compound, system, theory, remark, "q_Si (IAO, ground state) [e]"
GaN(11̄00) with an overlayer of SiO₂, Si atom (bonded to 3 O at 1.62 to 1.66 Å and 1 Si at 2.44 Å; 1.4 Å from the defect's centre; 5.7 Å into the amorphous SiO2 from the interface) at an O vacancy (charge 0; 5.5 Å into the amorphous SiO2 from the interface) in a stack, HSE06, one small model of the interface, 1.40
La-doped HfO₂/SiO₂ dielectric stack on the (001) surface of silicon, Si atom (bonded to 1 B at 2.08 Å and 3 Si at 2.38 to 2.46 Å; bonded to the added B; 1.6 Å into the Si from the Si/SiO2 interface at the channel's lower face) at a Si dangling bond (backed by two Si and one O) with B in place of the Si (charge 0; 1.0 Å into the Si from the Si/SiO2 interface at the channel's lower face) in a stack, HSE06, one small model of the interface, 0.02
SiO₂ on (001)-oriented Si₀.₅Ge₀.₅ strained to match the silicon lattice, Si atom (bonded to 3 O at 1.64 to 1.65 Å and 1 Si at 2.63 Å; 1.3 Å from the defect's centre; 3.1 Å into the amorphous SiO2 from the interface) at an O vacancy (charge 0; 3.0 Å into the amorphous SiO2 from the interface) in a stack, HSE06, one small model of the interface; the alloy is an ordered stand-in, 1.39
SiO₂ on Si(001) under 1.5% biaxial tensile strain, Si atom (bonded to 1 H at 1.68 Å and 4 Si at 2.35 to 2.51 Å; bonded to the added H; 7.8 Å into the Si from the other interface) at interstitial H (charge -1; 8.8 Å into the Si from the interface) in a stack, HSE06, one small model of the interface, 0.08
SiO₂ on the {0001} faces of 4H-SiC (structural model 3), "Si atom (bonded to 2 O at 1.66 Å, 1 C at 1.89 Å and 1 Si at 2.50 Å; 1.4 Å from the defect's centre; 1.2 Å into the amorphous SiO2 from the interface at the C face (000-1) of 4H-SiC) at an O vacancy (charge 0; 1.7 Å into the amorphous SiO2 from the interface at the C face (000-1) of 4H-SiC) in a stack", HSE06, one small model of the interface, 1.18
nitrided SiO₂ on Si₀.₇₅Ge₀.₂₅(110) strained to the Si lattice constant, "Si atom (bonded to 1 O at 1.60 Å, 1 N at 1.78 Å and 2 Si at 2.32 to 2.41 Å; 1.8 Å from the defect's centre; 0.7 Å into the Si0.75Ge0.25 from the interface) at an N dangling bond (backed by two Si) (charge +1; 0.2 Å into the Si0.75Ge0.25 from the interface) in a stack", HSE06, one small model of the interface; the defect has rebonded away from its first site, 0.90
SiO2 on Si3N4, Si atom (bonded to 4 O at 1.58 to 1.96 Å; 2.5 Å from the defect's centre; 2.8 Å into the amorphous SiO2 from the interface) at an O vacancy (charge +2; 5.1 Å into the amorphous SiO2 from the interface) in a stack, HSE06, one small model of the interface, 1.85
Si(001) with an overlayer of Si₂N₂O, "Si atom (bonded to 2 O at 1.62 to 1.66 Å, 1 N at 1.73 Å and 1 Si at 2.59 Å; 1.3 Å from the defect's centre; 3.3 Å into the amorphous Si2N2O from the interface) at an O vacancy (charge 0; 2.8 Å into the amorphous Si2N2O from the interface) in a stack", HSE06, one small model of the interface, 1.23